Calculated properties

compound	symmetry	theory	remark	result
CaNa₂H₂Cl₂	P4/mmm	PBE+D3(BJ)	doubtful: the cell is unstable against strain in DFT	elastic constant C11 56.56 GPa; elastic constant C12 7.31 GPa; elastic constant C13 0.17 GPa; elastic constant C33 17.57 GPa; elastic constant C44 -7.11 GPa
PbZnS2	R3m	PET-OMat-S (machine-learned potential)	-	elastic constant C11 63.93 GPa; elastic constant C12 29.84 GPa; elastic constant C13 19.37 GPa; elastic constant C33 46.02 GPa; elastic constant C44 -12.15 GPa
Ag2CuSn	Fm-3m	PET-OMat-S (machine-learned potential)	-	elastic constant C11 70.75 GPa; elastic constant C12 87.21 GPa; elastic constant C44 30.97 GPa
fluorite-type nickel disilicide	-	GFN1-xTB (tight binding)	-	elastic constant C11 97.31 GPa; elastic constant C12 97.22 GPa; elastic constant C44 18.68 GPa